Simulation summary

According to HSE06 ΔSCF on r2SCAN geometries, La substituting for Sr in tetragonal strontium titanium trioxide [No. 140] (charge +1, atom: Sr with 12 O at 2.64 to 2.90 Å, 3.9 Å from the defect) (remark: such values missed their lab check, which had only other elements) has a Sr 3d core-level binding energy shift from the defect-free crystal of -0.07 eV.